Calculated properties

clean Cu(111), surface Cu atom (bonded to 9 Cu, and to Si of the adsorbate; level with the adsorbate-free surface's top heavy atom; one of 2 alike) beside reacted Si2Cl6 (split into Cl5Si2 (on Cu) and Cl (on Cu)), coverage 1.14 per nm² by r2SCAN ΔSCF on r2SCAN+rVV10 geometries (remark: its lab check passed, but had no case like this; other products may be lower) => Cu 2p3/2 binding energy (referenced to the Fermi level, calibrated to one measured line) 932.93 eV, EB(Cu 2p3/2) − EB(substrate Cu 2p3/2) 0.13 eV, initial-state component of the Cu 2p3/2 binding energy shift with respect to the substrate line 0.13 eV, final-state contribution to the Cu 2p3/2 core-level shift relative to the substrate peak 0.00 eV